Crystal	Space group	System	Method	Remark	Surface formation energy [J/m^2]
LaYRuPd	F-43m, #216	(110) facet, 7.4 Å thick	vdW-DF3-opt1	doubtful: it includes the strain energy of another functional's geometry	1.28